Compound, Symmetry, System, Functional, Remark, Density of states within about 0.4 eV of the Fermi energy [states/eV per atom]
RuWO4, Cmmm, -, r2SCAN, -, 0.421
ordered Ta0.75Nb0.25S2, -, "Cl at the S position (next to 1 Nb and 2 Ta) in a sheet, 1 of 24 replaced", PBEsol, doubtful, 0.553